Simulation summary

Neutral B in an interstitial position (Bᵢ) in Y₈Ru [P6̄2m] (27-atom cell) was studied in vdW-DF-cx, where its electronic density of states near the Fermi level (within about 0.4 eV) equals 1.244 states/eV per atom.
Ca₆SiGeN₆ [R3] was studied in DFT-PBEsol, where its cell volume per atom equals 15.5 A^3/atom.
Within HSE06+D3, In₄Sb₄SeS₃ [Cm] is found to have a harmonic average of the effective mass of holes over crystal directions of 0.933 mₑ and an excess enthalpy over a mechanical mixture of Pm InSbSe and Pm InSbS of -0.800 meV atom⁻¹.
The (110) surface of Cd3HgSe4 [Pmn21] (11.3 Å film) was studied in DFT-HSE06, where its computed bandgap energy equals 1.87 eV.
Within rMS-RPBEl, Cu₂HgSiS₂Se₂(110) [Fmm2] (13.9 Å film) is found to have a computed lowest direct band-gap energy E_dir of 0.204 eV.
A neutral Sn-on-Pd antisite (Sn_{Pd}) in PdAu₂Sn₂ [C2/c] (30-atom cell, from the pure elements) was studied in DFT-HSE06 (remark: doubtful: it includes the strain energy of another functional's geometry), where its E_f equals 1.43 eV.
Within DFT-PBEsol, TaRh₃(0001) [R3̄m] (11.0 Å film) is found to have a computed bandgap energy of 0.00 eV.
Within DFT (LDA), CsAgTeCl₆ [P312] (remark: doubtful) is found to have a harmonic average of the effective mass of holes over crystal directions of 3.784 mₑ.
W₂Si(010) [Fddd] (8.4 Å film) was studied in DFT-r2SCAN, where its ⟨d_NN⟩ equals 2.501 Å, its distance between the top and bottom atomic planes of the slab equals 7.038 Å and its min. internuclear distance equals 2.465 Å.
A neutral B interstitial in Ti4BTe2 [I4/m] (28-atom cell) was studied in DFT-HSE06, where its electronic density of states near the Fermi level (within about 0.4 eV) equals 0.455 states/eV per atom.
A neutral Hg-on-Li antisite (Hg_{Li}) in LiHg₂AlSe₄ [I4̄] (40-atom cell, from the pure elements) was studied in DFT-PBEsol, where its E_f equals 2.50 eV.
Substitutional Zr on the Ca site (Zr_{Ca}) (next to 6 Ga and 2 Ni) in Ca₃NiGa₃ [P1̄] (1 in 12) was studied in DFT-r2SCAN, where its electronic density of states near the Fermi level (within about 0.4 eV) equals 0.598 states/eV per atom.
Within DFT-HSE06, the (010) surface of Y2CrMoCSi2 [Cm] (3.7 Å film) is found to have an ionization potential of 3.69 eV.
A neutral H interstitial in 2H-VSe2 [P63/mmc] (24-atom cell) was studied in r2SCAN+D3(BJ), where its computed highest occupied to lowest unoccupied eigenvalue gap equals 0.097 eV.
TaCo₅Al₄(101) [P4/mmm] (8.2 Å film) was studied in optB86b-vdW (remark: doubtful: it includes the strain energy of another functional's geometry), where its specific surface energy equals 3.18 J m-2.
Within PET-OMAD-S (machine-learned potential), Na₃LiB₄C₄ [P6̄m2] is found to have a B_0 of 120 GPa.